Calculated properties

Sc6CoNi3Zn2 [I4mm] was studied in r2SCAN+rVV10, where its average volume per atom equals 16.2 Å3/atom.
Mg3CdO4 [P-43m] was studied in LDA, where its average volume per atom equals 12.4 Å3/atom.
V7Cr [I4/mmm] (+3% biaxial strain in the (001) plane) was studied in LDA, where its average volume per atom equals 12.6 Å3/atom.
Sn3GeO8 [P-4m2] (5 GPa) was studied in r2SCAN, where its average volume per atom equals 12.5 Å3/atom.